formula & space group & case & method & remark & result \\
\hline
MgSiAsP & I2$_1$2$_1$2$_1$ & holes & r2SCAN + spin-orbit coupling & - & Seebeck coefficient S at T = 600 K and doping concentration 1e+18 cm⁻³ 627 μV K⁻¹; Seebeck coefficient S at T = 600 K and doping concentration 1e+19 cm⁻³ 433 μV K⁻¹; Seebeck coefficient S at T = 600 K and doping concentration 1e+20 cm⁻³ 265 μV K⁻¹; Seebeck coefficient S at T = 600 K and doping concentration 1e+21 cm⁻³ 131 μV K⁻¹ \\
Sr$_3$In$_2$P$_4$ & Pnnm & holes & HSE06 + spin-orbit coupling & - & Seebeck coefficient S at T = 600 K and doping concentration 1e+18 cm⁻³ 575 μV K⁻¹; Seebeck coefficient S at T = 600 K and doping concentration 1e+19 cm⁻³ 379 μV K⁻¹; Seebeck coefficient S at T = 600 K and doping concentration 1e+20 cm⁻³ 197 μV K⁻¹; Seebeck coefficient S at T = 600 K and doping concentration 1e+21 cm⁻³ 76 μV K⁻¹ \\
LiYbSb & Pnma & holes & r2SCAN + spin-orbit coupling & The undoped crystal's own electrons and holes change the coefficient by 10 μV/K or more up to 10²¹ per cm³ at 300 K, up to 10²¹ at 600 K and up to 10²¹ at 900 K, and the second set's often at heavier doping and lower temperature too. Those values, of which some even have their sign reversed, hang on the overlap, and on giving electrons and holes the same relaxation time. r2SCAN can close a real gap; The holes are so heavy that they may hop rather than move in bands, which the calculation assumes & Seebeck coefficient S at T = 600 K and doping concentration 1e+18 cm⁻³ -78 μV K⁻¹; Seebeck coefficient S at T = 600 K and doping concentration 1e+19 cm⁻³ -78 μV K⁻¹; Seebeck coefficient S at T = 600 K and doping concentration 1e+20 cm⁻³ -79 μV K⁻¹; Seebeck coefficient S at T = 600 K and doping concentration 1e+21 cm⁻³ -86 μV K⁻¹ \\
BiOSe & I4/mmm & holes & HSE06 + spin-orbit coupling & - & Seebeck coefficient S at T = 600 K and doping concentration 1e+18 cm⁻³ 737 μV K⁻¹; Seebeck coefficient S at T = 600 K and doping concentration 1e+19 cm⁻³ 544 μV K⁻¹; Seebeck coefficient S at T = 600 K and doping concentration 1e+20 cm⁻³ 346 μV K⁻¹; Seebeck coefficient S at T = 600 K and doping concentration 1e+21 cm⁻³ 149 μV K⁻¹ \\
C18H6Mg3O12 & R-3 & holes & r2SCAN + spin-orbit coupling & The holes are so heavy that they may hop rather than move in bands, which the calculation assumes & Seebeck coefficient S at T = 600 K and doping concentration 1e+18 cm⁻³ 844 μV K⁻¹; Seebeck coefficient S at T = 600 K and doping concentration 1e+19 cm⁻³ 646 μV K⁻¹; Seebeck coefficient S at T = 600 K and doping concentration 1e+20 cm⁻³ 448 μV K⁻¹; Seebeck coefficient S at T = 600 K and doping concentration 1e+21 cm⁻³ 253 μV K⁻¹ \\
Ag$_2$CuSbS$_4$ & I$\bar{4}$2m & electrons & HSE06 + spin-orbit coupling & - & Seebeck coefficient S at T = 600 K and doping concentration 1e+18 cm⁻³ -367 μV K⁻¹; Seebeck coefficient S at T = 600 K and doping concentration 1e+19 cm⁻³ -192 μV K⁻¹; Seebeck coefficient S at T = 600 K and doping concentration 1e+20 cm⁻³ -113 μV K⁻¹ \\
Ba$_5$SrTe$_6$ & C2/m & holes & r2SCAN + spin-orbit coupling & - & Seebeck coefficient S at T = 600 K and doping concentration 1e+18 cm⁻³ 581 μV K⁻¹; Seebeck coefficient S at T = 600 K and doping concentration 1e+19 cm⁻³ 384 μV K⁻¹; Seebeck coefficient S at T = 600 K and doping concentration 1e+20 cm⁻³ 198 μV K⁻¹; Seebeck coefficient S at T = 600 K and doping concentration 1e+21 cm⁻³ 78 μV K⁻¹ \\
Ba(BF$_4$)$_2$ (barium tetrafluoroborate) & C2/m & electrons & r2SCAN + spin-orbit coupling & - & Seebeck coefficient S at T = 600 K and doping concentration 1e+18 cm⁻³ -600 μV K⁻¹; Seebeck coefficient S at T = 600 K and doping concentration 1e+19 cm⁻³ -403 μV K⁻¹; Seebeck coefficient S at T = 600 K and doping concentration 1e+20 cm⁻³ -216 μV K⁻¹; Seebeck coefficient S at T = 600 K and doping concentration 1e+21 cm⁻³ -87 μV K⁻¹ \\
CaIrO3-type magnesium metasilicate & - & holes & HSE06 + spin-orbit coupling & - & Seebeck coefficient S at T = 600 K and doping concentration 1e+18 cm⁻³ 852 μV K⁻¹; Seebeck coefficient S at T = 600 K and doping concentration 1e+19 cm⁻³ 654 μV K⁻¹; Seebeck coefficient S at T = 600 K and doping concentration 1e+20 cm⁻³ 456 μV K⁻¹; Seebeck coefficient S at T = 600 K and doping concentration 1e+21 cm⁻³ 264 μV K⁻¹ \\
BaHI (barium hydride iodide) & P4/nmm & electrons & HSE06 + spin-orbit coupling & - & Seebeck coefficient S at T = 600 K and doping concentration 1e+18 cm⁻³ -492 μV K⁻¹; Seebeck coefficient S at T = 600 K and doping concentration 1e+19 cm⁻³ -296 μV K⁻¹; Seebeck coefficient S at T = 600 K and doping concentration 1e+20 cm⁻³ -123 μV K⁻¹ \\
Na$_2$S$_4$O$_6$·2H$_2$O & C2 & electrons & r2SCAN + spin-orbit coupling & - & Seebeck coefficient S at T = 600 K and doping concentration 1e+18 cm⁻³ -719 μV K⁻¹; Seebeck coefficient S at T = 600 K and doping concentration 1e+19 cm⁻³ -521 μV K⁻¹; Seebeck coefficient S at T = 600 K and doping concentration 1e+20 cm⁻³ -321 μV K⁻¹; Seebeck coefficient S at T = 600 K and doping concentration 1e+21 cm⁻³ -109 μV K⁻¹ \\
CrVO4-type indium orthovanadate & - & holes & HSE06 + spin-orbit coupling & - & Seebeck coefficient S at T = 600 K and doping concentration 1e+18 cm⁻³ 750 μV K⁻¹; Seebeck coefficient S at T = 600 K and doping concentration 1e+19 cm⁻³ 553 μV K⁻¹; Seebeck coefficient S at T = 600 K and doping concentration 1e+20 cm⁻³ 361 μV K⁻¹; Seebeck coefficient S at T = 600 K and doping concentration 1e+21 cm⁻³ 200 μV K⁻¹ \\
Ba(BrO$_3$)$_2$·H$_2$O & C2/c & holes & r2SCAN + spin-orbit coupling & The holes are so heavy that they may hop rather than move in bands, which the calculation assumes & Seebeck coefficient S at T = 600 K and doping concentration 1e+18 cm⁻³ 802 μV K⁻¹; Seebeck coefficient S at T = 600 K and doping concentration 1e+19 cm⁻³ 603 μV K⁻¹; Seebeck coefficient S at T = 600 K and doping concentration 1e+20 cm⁻³ 404 μV K⁻¹; Seebeck coefficient S at T = 600 K and doping concentration 1e+21 cm⁻³ 204 μV K⁻¹ \\
elpasolite Cs2NaLaCl6 & Fm-3m & holes & r2SCAN + spin-orbit coupling & - & Seebeck coefficient S at T = 600 K and doping concentration 1e+18 cm⁻³ 805 μV K⁻¹; Seebeck coefficient S at T = 600 K and doping concentration 1e+19 cm⁻³ 607 μV K⁻¹; Seebeck coefficient S at T = 600 K and doping concentration 1e+20 cm⁻³ 408 μV K⁻¹; Seebeck coefficient S at T = 600 K and doping concentration 1e+21 cm⁻³ 209 μV K⁻¹ \\
Ca$_2$Ga$_2$SiO$_6$(OH)$_2$ & I$\bar{4}$2m & holes & HSE06 + spin-orbit coupling & The holes are so heavy that they may hop rather than move in bands, which the calculation assumes & Seebeck coefficient S at T = 600 K and doping concentration 1e+18 cm⁻³ 819 μV K⁻¹; Seebeck coefficient S at T = 600 K and doping concentration 1e+19 cm⁻³ 621 μV K⁻¹; Seebeck coefficient S at T = 600 K and doping concentration 1e+20 cm⁻³ 422 μV K⁻¹; Seebeck coefficient S at T = 600 K and doping concentration 1e+21 cm⁻³ 221 μV K⁻¹ \\
LaTa3O9 & Pnma & electrons & r2SCAN + spin-orbit coupling & - & Seebeck coefficient S at T = 600 K and doping concentration 1e+18 cm⁻³ -725 μV K⁻¹; Seebeck coefficient S at T = 600 K and doping concentration 1e+19 cm⁻³ -527 μV K⁻¹; Seebeck coefficient S at T = 600 K and doping concentration 1e+20 cm⁻³ -328 μV K⁻¹; Seebeck coefficient S at T = 600 K and doping concentration 1e+21 cm⁻³ -127 μV K⁻¹ \\
SrHfO$_3$ (strontium hafnium oxide) & Cmcm & electrons & HSE06 + spin-orbit coupling & - & Seebeck coefficient S at T = 600 K and doping concentration 1e+18 cm⁻³ -549 μV K⁻¹; Seebeck coefficient S at T = 600 K and doping concentration 1e+19 cm⁻³ -352 μV K⁻¹; Seebeck coefficient S at T = 600 K and doping concentration 1e+20 cm⁻³ -175 μV K⁻¹; Seebeck coefficient S at T = 600 K and doping concentration 1e+21 cm⁻³ -79 μV K⁻¹ \\
C (carbon) & R$\bar{3}$m & holes & HSE06 + spin-orbit coupling & - & Seebeck coefficient S at T = 600 K and doping concentration 1e+18 cm⁻³ -3 μV K⁻¹; Seebeck coefficient S at T = 600 K and doping concentration 1e+19 cm⁻³ 4 μV K⁻¹; Seebeck coefficient S at T = 600 K and doping concentration 1e+20 cm⁻³ 54 μV K⁻¹ \\
chalcopyrite NaPN$_2$ & - & holes & r2SCAN + spin-orbit coupling & - & Seebeck coefficient S at T = 600 K and doping concentration 1e+18 cm⁻³ 852 μV K⁻¹; Seebeck coefficient S at T = 600 K and doping concentration 1e+19 cm⁻³ 654 μV K⁻¹; Seebeck coefficient S at T = 600 K and doping concentration 1e+20 cm⁻³ 456 μV K⁻¹; Seebeck coefficient S at T = 600 K and doping concentration 1e+21 cm⁻³ 260 μV K⁻¹ \\
GaAlS$_3$ & Cc & holes & r2SCAN + spin-orbit coupling & - & Seebeck coefficient S at T = 600 K and doping concentration 1e+18 cm⁻³ 726 μV K⁻¹; Seebeck coefficient S at T = 600 K and doping concentration 1e+19 cm⁻³ 528 μV K⁻¹; Seebeck coefficient S at T = 600 K and doping concentration 1e+20 cm⁻³ 331 μV K⁻¹; Seebeck coefficient S at T = 600 K and doping concentration 1e+21 cm⁻³ 142 μV K⁻¹ \\
SiS2-type beryllium dibromide & - & holes & HSE06 + spin-orbit coupling & - & Seebeck coefficient S at T = 600 K and doping concentration 1e+18 cm⁻³ 778 μV K⁻¹; Seebeck coefficient S at T = 600 K and doping concentration 1e+19 cm⁻³ 580 μV K⁻¹; Seebeck coefficient S at T = 600 K and doping concentration 1e+20 cm⁻³ 383 μV K⁻¹; Seebeck coefficient S at T = 600 K and doping concentration 1e+21 cm⁻³ 195 μV K⁻¹ \\
Li$_2$PdO$_2$ & Immm & holes & HSE06 + spin-orbit coupling & - & Seebeck coefficient S at T = 600 K and doping concentration 1e+18 cm⁻³ 808 μV K⁻¹; Seebeck coefficient S at T = 600 K and doping concentration 1e+19 cm⁻³ 610 μV K⁻¹; Seebeck coefficient S at T = 600 K and doping concentration 1e+20 cm⁻³ 412 μV K⁻¹; Seebeck coefficient S at T = 600 K and doping concentration 1e+21 cm⁻³ 221 μV K⁻¹ \\
BaCu$_2$SnS$_4$ (copper barium tin sulfide) & P3$_1$21 & holes & HSE06 + spin-orbit coupling & - & Seebeck coefficient S at T = 600 K and doping concentration 1e+18 cm⁻³ 618 μV K⁻¹; Seebeck coefficient S at T = 600 K and doping concentration 1e+19 cm⁻³ 421 μV K⁻¹; Seebeck coefficient S at T = 600 K and doping concentration 1e+20 cm⁻³ 230 μV K⁻¹; Seebeck coefficient S at T = 600 K and doping concentration 1e+21 cm⁻³ 89 μV K⁻¹ \\
KY(BH4)4 & Cmcm & holes & HSE06 + spin-orbit coupling & - & Seebeck coefficient S at T = 600 K and doping concentration 1e+18 cm⁻³ 782 μV K⁻¹; Seebeck coefficient S at T = 600 K and doping concentration 1e+19 cm⁻³ 584 μV K⁻¹; Seebeck coefficient S at T = 600 K and doping concentration 1e+20 cm⁻³ 386 μV K⁻¹; Seebeck coefficient S at T = 600 K and doping concentration 1e+21 cm⁻³ 194 μV K⁻¹ \\